Calculated properties

Within r²SCAN, the (11-20) surface of ScRu2CoGa4 (R-3m) (10.6 Å thick film) is found to have a WF of 4.5 eV.
The (001) surface of TiNi4P2 (P4_2/mnm) (3.5 Å thick film) was studied in SOGGA, where its WF equals 4.8 eV.
Within MS0, the (100) surface of Co4Ni (C2/m) (10.6 Å thick film) is found to have a WF of 4.6 eV.
The (001) surface of FeCo4Ni8 (C2/m) (10.1 Å thick film) was studied in PBEsol, where its WF equals 4.3 eV.
Within r2SCAN-L, the (001) surface of SrNi2In2 (C2/m) (9.6 Å thick film) is found to have a WF of 4.0 eV.
The (110) surface of MnP-type ZrTe (Pnma) (5.0 Å thick film) was studied in r²SCAN, where its WF equals 3.9 eV.
A neutral Ta-on-Hf antisite in a sheet of Hf2TaSe6 (calculated in a cell of 36 atoms) was studied in optB86b-vdW, where its WF equals 5.2 eV.
Within r²SCAN, the (10-10) surface of Y4Zn3Sn (R-3m) (5.8 Å thick film) is found to have a WF of 3.4 eV.
A Ta-on-Nb substitution (site 1 of 2) in a sheet of Nb2Se3 (1/14 substitution) was studied in r²SCAN (remark: doubtful), where its WF equals 5.3 eV.
The (100) surface of Nb2RuSi2 (P4/mbm) (6.1 Å film) was studied in r2SCAN+rVV10, where its WF equals 4.5 eV.
Within PBEsol, the (010) surface of SmAsTe (Pnma) (8.1 Å film) is found to have a WF of 4.0 eV.
The (001) surface of La2HfZrPt2 (Ibam) (7.0 Å film) was studied in HISS, where its WF equals 3.1 eV.